Task: estimate the rVV10 result for Ni2MoS2Se4 [P3m1, no. 156] (remark: without LO-TO splitting).
Answer: top optical phonon 417 cm-1

Task: estimate the PBEsol result for VZnCd2In3 [C2/m, no. 12] (remark: without LO-TO splitting).
Answer: top optical phonon 217 cm-1

Q: What does GFN1-xTB (tight binding) give for In4GaP4As [I-4m2, no. 119] (remark: without LO-TO splitting)?
A: The top optical phonon is 361 cm-1.

Task: estimate the PET-OMAD-S (machine-learned potential) result for Au2In2Sn [P-3m1, no. 164] (remark: without LO-TO splitting).
Answer: top optical phonon 135 cm-1